Calculations on SrPdBN (P4/nmm) with r2SCAN meta-GGA yield a single-crystal elastic constant C11 of 168 GPa, a single-crystal elastic constant C12 of 84.2 GPa, a single-crystal elastic constant C13 of 71.6 GPa, a single-crystal elastic constant C33 of 200 GPa, a single-crystal elastic constant C44 of 51.5 GPa and a single-crystal elastic constant C66 of 89.7 GPa.